Simulation summary

| compound | symmetry | case | functional | result |
|---|---|---|---|---|
| Ag₂In₂Sn(100) | P4/mbm, tetragonal | 8.2 Å thick | DFT (PBEsol) | avg. NN distance r_NN 2.863 Å; distance between the top and bottom atomic planes of the slab 6.564 Å; shortest interatomic contact 2.775 Å |
| Co₂NiPtCu₆ | Pm, monoclinic | - | PET-OMat-S (machine-learned potential) | ΔE_f 0.03 eV/atom |